First-principles data

| Formula | Space group | Theory | Calculated band gap [eV] |
|---|---|---|---|
| Np₂BiRb₃O₉ | P3̄m1, trigonal | DFT-HSE06 | 2.68 |
| Cs2ZrI6 | Fm-3m | DFT-HSE06 | 2.61 |